First-principles data

| crystal | space group | system | experimental value | functional | remark | result |
|---|---|---|---|---|---|---|
| Th$_{3}$Pd$_{20}$Ge$_{6}$ | Fm$\bar{3}$m, #225 | - | - | r2SCAN | - | density 11.08 g/cm³; energy above competing phases 7 meV/atom; cohesive energy 4.94 eV/atom; states at Fermi level 0.28 per eV per atom |
| Mg$_{4}$Rh$_{2}$AgAuSb$_{4}$ | I$\bar{4}$, #82 | - | - | HSE06 | - | computed band gap 0.00 eV |
| ReAu$_{5}$Bi$_{3}$Sb$_{3}$As$_{6}$(01$\bar{1}$2) surface | P$\bar{3}$, #147 | - | - | r2SCAN | perhaps lowered by a distortion | surface energy 0.46 J/m2 |
| Ca$_{3}$Pd$_{2}$C$_{12}$ | R$\bar{3}$m, #166 | - | - | r2SCAN | - | shear modulus 83 GPa; Young's modulus 206 GPa |
| NaAlO$_{2}$ | P6$_{3}$/mmc, #194 | - | NaAlO2 (Pna21): formation enthalpy -273 kcal/mol (298 K) | r2SCAN | - | formation energy -2.80 eV/atom |
| Th5N6H2 | R-3m | - | - | r2SCAN | - | net magnetic moment 0.00 μB/atom |
| Zr2NbGe2 | Cmmm | - | - | r2SCAN | - | volume 18.7 Å³/atom |
| Bi$_{12}$In$_{19}$IrO$_{48}$ | R$\bar{3}$, #148 | spin-unpolarized | - | r2SCANh | - | volume 14.7 Å³/atom |